Relaxed structures from a DFT study of W on Ga's site near the interface of amorphous HfO2 on amorphous InGa3Zn2O8

They can include metastable forms and reference structures, such as a clean host or a free molecule. Learned potentials proposed many of the starting structures, and made any amorphous part.

A periodic cell (Ga29Hf40In10O160WZn20, net moment 1 μB), relaxed in r2SCAN:
260
Lattice="11 0 0 0 11 0 0 0 25.96" pbc="T T T"
Ga 0.891 4.876 0.139
O 0.84 1.342 0.443
O 0.703 7.932 0.619
O 4.594 10.986 0.586
O 4.552 5.663 0.694
Zn 4.727 1.943 0.815
O 10.26 5.869 0.944
O 3.587 8.292 0.894
W 1.925 9.381 0.923
In 9.802 2.413 1.141
O 7.427 10.036 1.331
Zn 7.216 0.972 1.684
O 1.839 5.523 1.66
O 7.163 5.845 1.687
Zn 6.997 7.902 1.798
In 9.447 9.869 1.926
O 0.483 10.258 1.86
O 3.235 2.153 2.102
Zn 5.721 4.565 2.117
Ga 4.644 9.908 2.112
Ga 1.538 1.319 2.202
Ga 0.49 6.751 2.212
O 6.075 2.564 2.275
O 8.96 7.817 2.337
O 0.57 3.01 2.435
O 8.855 3.736 2.506
Ga 8.87 5.607 2.523
In 3.531 6.741 2.498
O 2.823 10.276 2.464
O 9.166 0.935 2.559
Zn 2.592 3.91 2.661
O 1.666 8.048 2.882
O 5.188 8.188 2.933
O 5.601 0.084 3.212
O 4.243 4.882 3.392
Zn 4.636 1.827 3.558
O 10.593 5.842 3.562
Zn 7.735 2.825 3.765
Ga 1.169 9.694 3.765
Ga 0.153 4.092 3.921
O 1.175 0.697 4.007
O 10.216 9.67 4.097
O 8.135 6.043 4.267
In 9.077 7.896 4.543
In 10.067 0.852 4.586
O 1.891 4.19 4.558
Ga 6.753 10.701 4.572
O 7.178 8.934 4.711
O 3.238 6.834 4.807
Ga 5.562 7.97 4.757
O 7.999 1.053 5.008
O 10.143 3.029 5.036
O 6.537 3.572 5.035
O 3.786 2.047 5.208
Ga 3.43 5.024 5.194
Ga 7.16 5.187 5.538
O 1.639 9.317 5.524
O 5.809 6.43 5.673
In 2.009 1.296 5.96
O 5.913 0.218 6.109
Ga 2.735 7.993 6.115
Zn 5.074 2.951 6.282
O 4.55 8.684 6.297
O 9.785 7.885 6.485
O 10.857 0.359 6.565
Zn 0.028 9.347 6.694
Ga 10.451 3.398 6.83
Ga 7.479 1.115 6.87
O 4.063 4.569 6.881
O 1.121 2.719 7.243
Ga 4.74 10.341 7.179
O 7.889 5.209 7.255
O 10.505 5.151 7.321
O 3.034 0.021 7.371
Zn 5.654 7.178 7.419
O 9.118 2.31 7.62
O 6.333 2.361 7.618
Ga 9.109 6.613 7.639
O 2.013 7.472 7.722
O 8.347 10.748 7.838
O 7.398 7.649 8.229
Ga 9.976 0.609 8.261
Zn 0.919 5.902 8.277
In 7.712 3.638 8.699
O 0.363 9.857 8.672
O 5.777 10.394 8.686
Ga 4.184 4.676 8.826
O 4.546 6.669 8.904
Ga 7.457 9.411 8.889
Ga 2.183 10.36 8.881
Zn 1.748 2.655 8.994
O 3.761 2.863 9.145
Zn 5.466 1.56 9.212
O 10.202 6.914 9.231
Ga 2.852 7.416 9.455
O 6.004 4.62 9.637
O 2.368 5.483 9.601
O 3.461 9.206 9.551
O 1.939 0.789 9.967
Ga 10.717 8.698 10.026
O 9.924 1.028 10.1
O 7.193 2.047 10.093
In 6.329 6.645 10.21
O 8.948 9.333 10.166
O 8.873 4.167 10.474
O 6.432 8.82 10.52
O 1.347 7.865 10.61
Ga 9.561 5.885 10.692
Ga 4.876 9.908 10.656
O 4.856 0.732 10.825
O 1.131 3.15 10.75
Ga 8.3 0.918 11.029
Zn 0.51 0.452 11.181
In 3.303 2.009 11.193
O 8.152 6.857 11.224
Ga 1.842 4.818 11.395
Zn 7.194 3.464 11.541
O 3.54 4.041 11.675
O 10.989 5.337 11.692
Ga 7.957 8.794 11.717
O 5.059 6.704 11.875
O 0.092 9.622 11.88
In 10.255 3.134 11.983
O 7.698 10.671 12.239
O 4.486 9.379 12.368
O 8.317 2.099 12.524
Ga 4.73 5.076 12.513
Ga 1.137 8.062 12.499
O 2.109 6.347 12.828
O 2.792 0.952 12.919
O 10.968 1.31 12.858
O 6.237 4.148 12.977
Zn 5.668 8.085 13.175
O 1.307 3.749 13.33
O 10.585 7.419 13.407
O 7.57 8.25 13.413
Zn 10.334 10.409 13.469
Zn 3.438 10.236 13.613
O 9.72 4.187 13.798
Hf 0.248 5.528 13.855
Hf 7.414 0.815 14.077
Hf 1.565 1.977 14.084
O 2.102 8.631 14.073
O 4.281 5.241 14.364
Zn 8.918 7.453 14.521
O 5.73 2.028 14.683
Hf 3.17 6.922 14.691
O 8.894 10.668 14.757
Hf 5.721 4.018 15.017
O 4.904 7.947 14.963
O 0.479 10.742 15.064
O 8.482 2.139 15.342
O 6.094 10.615 15.257
O 1.657 5.668 15.361
O 3.059 2.478 15.477
O 3.272 10.599 15.515
O 7.312 5.068 15.58
O 10.066 5.959 15.606
O 0.447 2.138 15.78
Hf 9.116 4.098 15.778
Hf 9.938 0.836 16.108
Hf 4.59 0.993 16.076
Hf 1.564 9.457 16.131
O 7.936 7.86 16.15
Hf 6.161 8.857 16.386
O 2.694 7.663 16.598
O 10.986 8.108 16.699
O 5.402 3.948 17.011
O 10.953 4.106 17.024
Hf 1.84 2.991 17.133
Hf 0.678 6.207 17.058
O 5.472 7.18 17.539
O 10.095 10.378 17.515
O 5.936 1.206 17.582
O 8.439 4.259 17.701
Hf 9.128 8.49 17.711
Hf 6.85 5.625 17.768
O 9.516 1.813 17.898
O 3.486 1.86 17.866
O 4.929 9.704 17.906
O 7.478 9.695 17.868
O 2.122 10.108 17.889
O 2.179 4.819 18.009
Hf 3.689 8.065 18.406
O 1.048 1.823 18.588
O 8.247 6.836 18.656
Hf 5.271 2.85 18.762
Hf 10.062 3.627 18.868
O 10.766 5.744 18.896
O 1.654 7.501 18.967
Hf 6.368 10.922 19.154
Hf 10.026 0.393 19.27
Hf 2.638 0.511 19.295
O 6.058 4.777 19.39
O 10.139 8.43 19.517
O 3.829 6.452 19.665
O 6.904 2.101 19.753
Hf 1.775 5.606 19.906
O 4.607 0.933 19.971
O 3.227 9.4 20.074
O 8.293 10.8 20.091
O 8.854 4.517 20.221
O 0.753 10.789 20.181
O 4.15 3.44 20.378
O 0.713 3.892 20.354
Hf 9.465 6.49 20.406
O 9.826 2.069 20.475
Hf 0.976 8.761 20.462
O 6.083 9.704 20.873
Hf 4.744 5.306 21.14
O 2.347 1.588 21.162
Hf 7.645 3.225 21.235
O 0.409 6.811 21.252
O 8.025 7.657 21.272
Hf 0.541 2.282 21.53
O 2.648 5.596 21.738
Hf 4.337 9.012 21.833
Hf 7.999 9.599 21.751
Hf 4.231 1.991 21.922
O 6.646 4.87 21.933
O 10.144 9.511 21.861
O 5.281 7.155 22.003
O 2.265 8.461 22.154
O 6.25 2.126 22.446
O 9.153 5.685 22.419
O 4.234 10.945 22.477
O 4.233 3.923 22.849
O 8.737 2.799 22.913
Hf 7.25 6.62 22.901
O 0.472 3.436 23.141
Hf 1.626 6.775 23.053
O 0.456 0.85 23.322
O 8.546 10.798 23.443
O 7.195 8.654 23.464
Hf 10.471 10.156 23.66
Hf 9.662 4.394 23.87
O 0.243 8.25 23.9
O 4.305 8.914 24.005
O 3.187 1.652 24.085
Hf 7.208 2.152 24.322
O 5.815 5.889 24.411
O 3.126 6.337 24.353
O 6.119 0.296 24.529
O 0.309 5.798 24.48
Hf 4.103 10.866 24.515
Hf 1.308 2.19 24.682
Hf 4.181 4.444 24.735
O 8.508 6.474 24.677
O 8.049 3.895 25.03
Hf 7.434 9.889 25.134
O 5.494 2.974 25.317
Hf 4.659 7.386 25.305
O 2.148 10.149 25.291
O 2.353 3.85 25.433
Hf 10.159 7.381 25.359
O 9.468 9.364 25.478
O 10.699 3.484 25.551
Zn 7.199 5.434 25.791
O 8.235 1.266 25.884
O 6.366 8.254 25.914

A periodic cell (Ga29Hf40In10O160WZn20, charge +3), relaxed in HSE06:
260
Lattice="11 0 0 0 11 0 0 0 25.96" pbc="T T T"
O 1.281 7.333 0.181
O 6.101 8.457 0.286
O 0.733 1.262 0.523
O 4.416 10.929 0.661
Zn 4.693 1.879 0.756
O 4.547 5.712 0.765
W 1.784 9.028 0.797
O 3.505 8.273 0.961
O 10.93 9.111 1.006
In 9.979 2.466 1.167
O 10.095 6.196 1.185
O 7.209 10.402 1.284
Zn 7.372 1.334 1.499
O 1.832 5.371 1.744
O 7.193 5.591 1.676
Ga 5.412 9.809 1.731
Zn 6.859 7.477 1.875
In 9.234 9.923 1.892
O 3.24 2.077 2.113
Zn 5.669 4.424 2.108
Ga 1.578 1.235 2.23
O 1.959 10.31 2.197
O 6.04 2.45 2.333
Ga 0.496 6.518 2.362
O 9.295 0.893 2.543
In 3.551 6.665 2.491
O 8.562 8.068 2.475
O 0.619 2.884 2.577
O 8.863 3.606 2.554
Ga 8.879 5.457 2.592
Zn 2.593 3.805 2.732
O 1.57 7.942 2.787
O 5.223 8.042 2.933
O 5.374 10.798 3.331
O 4.238 4.822 3.411
Zn 4.563 1.581 3.529
O 10.576 5.655 3.681
Ga 1.136 9.587 3.791
Zn 7.772 2.75 3.873
O 10.252 9.639 3.933
Ga 0.202 3.958 4.041
O 1.172 0.639 4.107
O 8.103 6.045 4.237
In 8.943 7.957 4.543
In 10.072 0.772 4.595
O 1.923 4.136 4.649
Ga 6.645 10.672 4.609
O 3.256 6.81 4.777
Ga 5.506 7.935 4.761
O 7.09 8.937 4.884
O 7.978 0.96 4.988
O 10.134 2.914 5.097
O 6.562 3.562 5.058
O 3.783 1.988 5.194
Ga 3.466 5.001 5.195
Ga 7.163 5.181 5.544
O 1.598 9.176 5.501
O 5.81 6.41 5.686
In 2.025 1.273 5.968
O 5.856 0.258 6.133
Ga 2.746 7.924 6.127
Zn 5.081 2.898 6.263
O 4.517 8.658 6.283
O 9.766 7.823 6.417
O 10.782 0.237 6.554
Zn 0.04 9.245 6.74
Ga 7.459 1.071 6.887
Ga 10.428 3.321 6.884
O 4.085 4.531 6.862
O 7.937 5.159 7.23
Ga 4.719 10.303 7.184
O 1.067 2.565 7.277
O 10.532 5.068 7.339
O 2.995 10.947 7.334
Zn 5.681 7.143 7.438
O 9.081 2.243 7.623
O 6.342 2.341 7.621
Ga 9.12 6.574 7.628
O 2.01 7.41 7.707
O 8.31 10.69 7.818
Ga 9.937 0.529 8.239
O 7.426 7.603 8.201
Zn 0.905 5.86 8.327
In 7.703 3.613 8.712
O 0.377 9.796 8.667
O 5.771 10.311 8.659
Ga 4.19 4.667 8.817
O 4.542 6.655 8.897
Ga 7.454 9.348 8.884
Ga 2.18 10.332 8.889
Zn 1.773 2.626 9.008
O 3.765 2.861 9.133
Zn 5.466 1.594 9.234
O 10.203 6.872 9.207
Ga 2.847 7.382 9.45
O 3.449 9.17 9.524
O 6.009 4.634 9.559
O 2.383 5.45 9.601
O 1.937 0.764 9.95
O 9.913 0.95 10.048
Ga 10.725 8.669 10.046
O 7.189 2.051 10.12
O 8.954 9.278 10.14
In 6.316 6.61 10.243
O 8.879 4.149 10.443
O 6.44 8.783 10.5
O 1.346 7.818 10.6
Ga 4.877 9.871 10.628
O 1.135 3.128 10.745
Ga 9.565 5.854 10.695
O 4.807 0.692 10.758
Ga 8.322 0.926 11.03
Zn 0.496 0.427 11.154
In 3.293 1.976 11.209
O 8.154 6.833 11.189
Ga 1.852 4.778 11.414
Zn 7.274 3.466 11.593
O 3.549 3.996 11.675
O 10.991 5.304 11.69
Ga 7.963 8.789 11.702
O 5.05 6.653 11.877
O 0.101 9.581 11.862
In 10.304 3.134 12.045
O 7.725 10.669 12.221
O 4.504 9.349 12.335
O 8.385 2.092 12.518
Ga 4.719 5.033 12.539
Ga 1.147 8.018 12.499
O 10.988 1.275 12.823
O 2.121 6.302 12.827
O 2.799 0.92 12.912
O 6.256 4.147 12.977
Zn 5.681 8.058 13.158
O 1.288 3.696 13.324
O 10.6 7.38 13.396
O 7.587 8.227 13.383
Zn 10.388 10.4 13.478
Zn 3.455 10.198 13.59
O 9.729 4.194 13.819
Hf 0.278 5.506 13.873
Hf 7.451 0.796 14.099
Hf 1.561 1.911 14.102
O 2.114 8.6 14.06
O 4.317 5.22 14.383
Zn 8.925 7.417 14.505
O 5.768 2.035 14.703
Hf 3.198 6.906 14.699
O 8.948 10.669 14.761
Hf 5.793 4.025 15.027
O 4.936 7.923 14.952
O 0.553 10.801 15.065
O 6.132 10.611 15.245
O 8.504 2.125 15.363
O 1.694 5.652 15.378
O 3.054 2.429 15.461
O 3.315 10.565 15.499
O 7.383 5.055 15.609
O 10.119 5.938 15.624
O 0.419 2.198 15.773
Hf 9.181 4.074 15.816
Hf 9.967 0.842 16.133
Hf 4.604 0.984 16.059
Hf 1.606 9.462 16.136
O 7.984 7.853 16.15
Hf 6.202 8.838 16.365
O 2.738 7.675 16.592
O 0.028 8.11 16.706
O 5.456 4.001 17.027
Hf 1.871 3.02 17.112
O 10.993 4.121 17.075
Hf 0.711 6.204 17.073
O 5.531 7.176 17.544
O 10.129 10.378 17.529
O 5.949 1.219 17.568
O 8.496 4.262 17.739
Hf 9.169 8.498 17.703
O 3.522 1.883 17.839
Hf 6.909 5.614 17.787
O 7.507 9.695 17.835
O 9.561 1.801 17.932
O 4.963 9.69 17.885
O 2.147 10.129 17.892
O 2.211 4.828 18.024
Hf 3.75 8.036 18.395
O 1.112 1.876 18.583
Hf 5.299 2.87 18.74
O 8.297 6.859 18.685
Hf 10.121 3.619 18.908
O 10.822 5.756 18.946
O 1.708 7.483 18.954
Hf 6.353 10.902 19.088
Hf 10.008 0.356 19.309
Hf 2.62 0.561 19.263
O 6.144 4.761 19.438
O 10.182 8.473 19.538
O 3.869 6.42 19.65
O 6.899 2.126 19.763
Hf 1.804 5.593 19.915
O 4.601 0.945 19.956
O 3.255 9.354 20.07
O 8.236 10.801 20.067
O 0.779 10.789 20.169
O 4.165 3.465 20.349
O 8.929 4.542 20.269
O 0.752 3.895 20.419
Hf 9.488 6.544 20.416
Hf 1.067 8.771 20.4
O 9.908 2.043 20.469
O 6.03 9.723 20.84
Hf 4.755 5.33 21.14
O 2.365 1.58 21.206
Hf 7.623 3.308 21.2
O 0.433 6.882 21.274
O 8.05 7.723 21.334
Hf 0.567 2.282 21.581
Hf 7.9 9.679 21.745
Hf 4.294 1.964 21.823
O 2.665 5.676 21.766
Hf 4.338 9.029 21.846
O 9.981 9.716 21.892
O 6.64 4.924 21.986
O 5.269 7.174 22.014
O 2.26 8.537 22.178
O 6.286 2.159 22.447
O 9.149 5.747 22.472
O 4.246 10.97 22.537
O 8.8 2.831 22.828
O 4.233 3.862 22.827
Hf 7.272 6.661 22.919
Hf 1.605 6.866 23.037
O 0.517 3.446 23.208
O 0.408 0.907 23.429
O 7.017 8.697 23.47
O 8.315 10.963 23.467
Hf 10.312 10.27 23.688
Hf 9.746 4.424 23.837
O 0.163 8.426 23.941
O 4.285 8.906 24.056
Hf 7.332 2.126 24.234
O 3.119 1.623 24.314
O 0.245 5.895 24.428
O 3.113 6.289 24.369
O 5.83 5.957 24.483
Hf 4.021 10.864 24.564
O 6.032 0.422 24.671
Hf 4.273 4.398 24.676
Hf 1.271 2.234 24.785
O 8.504 6.679 24.766
O 8.09 3.944 24.887
Hf 7.264 9.89 25.056
Hf 4.575 7.348 25.305
O 2.11 10.021 25.339
O 5.569 3.023 25.4
O 2.462 3.869 25.427
O 9.191 9.42 25.372
Hf 10.184 7.547 25.471
O 10.84 3.707 25.672
Zn 7.302 5.42 25.745
O 8.458 1.478 25.866
Ga 1.195 5.132 25.912

A periodic cell (Ga29Hf40In10O160WZn20, charge +3), relaxed in HSE06:
260
Lattice="11 0 0 0 11 0 0 0 25.96" pbc="T T T"
O 6.099 8.448 0.264
O 0.966 7.661 0.379
O 0.869 1.337 0.564
O 4.45 10.964 0.646
Zn 4.716 1.904 0.796
O 4.541 5.702 0.771
O 3.432 8.272 0.927
W 1.748 9.265 0.885
O 10.011 6.159 1.094
In 10.014 2.437 1.199
O 0.103 9.894 1.231
O 7.213 10.382 1.293
Zn 7.375 1.335 1.509
O 1.8 5.464 1.628
O 7.177 5.617 1.674
Ga 5.395 9.837 1.758
Zn 6.891 7.515 1.855
In 9.206 9.954 1.969
O 3.29 2.176 2.149
Zn 5.645 4.472 2.135
Ga 0.451 6.638 2.204
Ga 1.663 1.278 2.278
O 6.066 2.496 2.338
O 2.309 10.371 2.36
O 8.885 3.632 2.544
In 3.52 6.757 2.466
O 8.634 8.051 2.462
O 9.218 0.955 2.587
O 0.654 2.953 2.58
Ga 8.874 5.478 2.569
Zn 2.575 3.906 2.712
O 1.494 8.045 2.809
O 5.237 8.112 2.9
O 5.421 10.873 3.329
O 4.213 4.924 3.401
Zn 4.575 1.625 3.568
O 10.583 5.752 3.579
Zn 7.743 2.789 3.836
Ga 1.145 9.666 3.806
Ga 0.193 4.061 4.015
O 10.233 9.694 4.003
O 1.13 0.694 4.091
O 8.118 6.053 4.239
In 8.967 7.959 4.55
In 10.052 0.842 4.613
O 1.91 4.295 4.618
Ga 6.665 10.7 4.626
Ga 5.483 7.97 4.745
O 3.308 6.934 4.758
O 7.095 8.953 4.846
O 7.974 1.01 5.017
O 6.532 3.598 5.037
O 10.154 2.994 5.087
O 3.741 2.021 5.212
Ga 3.468 5.106 5.187
Ga 7.157 5.206 5.539
O 1.609 9.276 5.529
O 5.813 6.449 5.673
In 1.996 1.274 5.993
O 5.855 0.294 6.137
Ga 2.754 8.012 6.129
Zn 5.05 2.945 6.265
O 4.537 8.708 6.299
O 9.773 7.86 6.429
O 10.81 0.309 6.568
Zn 0.026 9.3 6.735
O 4.075 4.595 6.847
Ga 7.45 1.118 6.896
Ga 10.435 3.378 6.876
O 7.93 5.195 7.226
Ga 4.728 10.349 7.201
O 1.078 2.632 7.272
O 10.527 5.123 7.339
Zn 5.688 7.186 7.427
O 3.005 10.987 7.358
O 9.089 2.296 7.624
O 6.333 2.392 7.615
Ga 9.118 6.61 7.632
O 2.026 7.448 7.697
O 8.321 10.738 7.816
Ga 9.939 0.592 8.244
O 7.432 7.644 8.192
Zn 0.911 5.909 8.314
In 7.701 3.653 8.712
O 0.382 9.825 8.667
O 5.789 10.361 8.668
Ga 4.188 4.708 8.806
O 4.549 6.694 8.89
Ga 7.463 9.387 8.879
Ga 2.181 10.36 8.901
Zn 1.774 2.665 9.005
O 3.764 2.901 9.119
Zn 5.462 1.644 9.235
O 10.204 6.906 9.215
Ga 2.857 7.419 9.443
O 3.46 9.206 9.528
O 6.003 4.667 9.555
O 2.387 5.486 9.591
O 1.93 0.798 9.954
Ga 10.725 8.695 10.04
O 9.917 0.989 10.057
O 7.191 2.083 10.114
O 8.955 9.317 10.137
In 6.314 6.641 10.238
O 8.877 4.176 10.445
O 6.439 8.807 10.492
O 1.355 7.846 10.593
Ga 4.888 9.909 10.632
O 1.143 3.159 10.749
Ga 9.567 5.879 10.696
O 4.804 0.729 10.754
Ga 8.317 0.949 11.024
Zn 0.496 0.444 11.161
In 3.287 2.006 11.207
O 8.154 6.861 11.181
Ga 1.858 4.818 11.403
Zn 7.289 3.486 11.604
O 3.549 4.023 11.668
O 10.991 5.324 11.689
Ga 7.96 8.813 11.692
O 5.057 6.672 11.881
O 0.099 9.594 11.854
In 10.315 3.143 12.041
O 7.706 10.693 12.21
O 4.519 9.383 12.338
O 8.398 2.103 12.515
Ga 4.731 5.047 12.533
Ga 1.15 8.033 12.492
O 0.006 1.288 12.838
O 2.118 6.315 12.815
O 2.814 0.94 12.913
O 6.251 4.144 12.986
Zn 5.685 8.08 13.159
O 1.292 3.714 13.335
O 10.605 7.399 13.399
O 7.591 8.253 13.374
Zn 10.391 10.403 13.475
Zn 3.453 10.211 13.593
O 9.726 4.2 13.81
Hf 0.272 5.518 13.87
O 2.126 8.606 14.049
Hf 7.453 0.796 14.092
Hf 1.588 1.938 14.102
O 4.304 5.222 14.374
Zn 8.933 7.453 14.495
O 5.778 2.025 14.701
Hf 3.199 6.91 14.69
O 8.94 10.661 14.751
O 4.938 7.924 14.948
Hf 5.756 4.012 15.034
O 0.528 10.748 15.068
O 6.135 10.603 15.25
O 8.527 2.119 15.354
O 1.688 5.666 15.367
O 3.088 2.457 15.463
O 3.303 10.578 15.502
O 7.35 5.041 15.616
O 10.109 5.936 15.622
O 0.473 2.133 15.794
Hf 9.157 4.08 15.801
Hf 9.972 0.82 16.127
Hf 4.615 0.974 16.06
O 7.984 7.851 16.138
Hf 1.604 9.445 16.138
Hf 6.199 8.827 16.368
O 2.747 7.668 16.587
O 0.029 8.091 16.713
O 5.441 3.962 17.036
O 10.987 4.092 17.048
Hf 1.879 2.994 17.123
Hf 0.704 6.181 17.068
O 5.529 7.15 17.54
O 10.109 10.354 17.527
O 5.949 1.187 17.578
O 8.49 4.237 17.731
Hf 9.163 8.47 17.703
O 3.52 1.847 17.842
Hf 6.894 5.583 17.791
O 9.566 1.776 17.927
O 4.957 9.663 17.89
O 7.501 9.664 17.853
O 2.13 10.109 17.898
O 2.201 4.808 18.021
Hf 3.748 8.009 18.394
O 1.115 1.867 18.61
O 8.289 6.826 18.681
Hf 5.293 2.829 18.754
Hf 10.117 3.593 18.891
O 10.815 5.722 18.936
O 1.704 7.458 18.951
Hf 6.352 10.871 19.106
Hf 10 0.333 19.304
Hf 2.628 0.531 19.27
O 6.127 4.725 19.438
O 10.176 8.437 19.535
O 3.864 6.39 19.651
O 6.904 2.087 19.763
Hf 1.802 5.571 19.916
O 4.606 0.913 19.967
O 3.254 9.331 20.066
O 8.241 10.773 20.086
O 0.769 10.77 20.172
O 8.919 4.505 20.26
O 4.161 3.42 20.367
O 0.748 3.872 20.421
Hf 9.489 6.5 20.41
Hf 1.054 8.747 20.395
O 9.889 2.023 20.465
O 6.049 9.666 20.839
Hf 4.757 5.284 21.131
O 2.37 1.536 21.202
Hf 7.637 3.249 21.199
O 0.435 6.842 21.259
O 8.059 7.676 21.339
Hf 0.572 2.242 21.551
O 2.67 5.643 21.768
Hf 4.343 8.992 21.834
Hf 7.92 9.628 21.753
Hf 4.277 1.934 21.871
O 10.009 9.66 21.883
O 6.648 4.873 21.975
O 5.276 7.131 22.007
O 2.26 8.502 22.167
O 6.292 2.119 22.457
O 9.171 5.692 22.477
O 4.296 10.918 22.519
O 8.81 2.759 22.834
O 4.25 3.862 22.831
Hf 7.239 6.613 22.901
Hf 1.606 6.836 23.028
O 0.536 3.383 23.195
O 0.425 0.837 23.415
O 7.042 8.662 23.482
O 8.385 10.874 23.5
Hf 10.357 10.192 23.683
Hf 9.742 4.334 23.814
O 0.152 8.317 23.88
O 4.269 8.875 24.04
O 3.169 1.594 24.154
Hf 7.331 2.084 24.25
O 3.038 6.278 24.44
O 0.277 5.832 24.468
O 5.781 5.939 24.476
Hf 4.062 10.835 24.547
O 6.083 0.356 24.662
Hf 1.324 2.147 24.745
Hf 4.282 4.391 24.68
O 8.411 6.592 24.718
O 8.081 3.902 24.882
Hf 7.324 9.844 25.081
Hf 4.529 7.353 25.339
Hf 10.094 7.402 25.35
O 2.137 10.114 25.333
O 5.57 2.991 25.38
O 2.492 3.773 25.422
O 9.273 9.308 25.453
O 10.826 3.614 25.631
Zn 7.232 5.344 25.75
O 8.476 1.437 25.874
Ga 1.175 4.965 25.892
